DFT results

At the r2SCAN+rVV10 level, a slab model of the tetragonal HfO$_{2}$ (101) surface (P42/nmc, free-standing, 2 cation layers) (indexed on a 3.6 × 3.6 × 5.2 Å cell, with 4 H2O taken up on each face per 45 Å² cell) (remark: the same calculation in HSE06 missed its lab check; it may have no barrier to the lower form; sensitive to the arrangement of H; only metastable; the k-mesh can miss a band edge) shows an E$_{vac}$ − E$_{VBM}$(bulk) averaged over both surfaces of 5.88 eV.

According to one-shot HSE06 on r2SCAN+rVV10 orbitals and geometries, a substrate-free ZrO$_{2}$ film 8 cation layers thick, cut parallel to the (011) plane of the monoclinic P21/c crystal (with 3 × (O replaced by 2 F) on each face per 38 Å² cell) (remark: not checked against measurements; the k-mesh can miss a band edge) has an average ionization potential of the two surfaces of 10.50 eV, an electron affinity averaged over both surfaces of 4.70 eV and a calculated bandgap (counting any surface states) of 5.8 eV.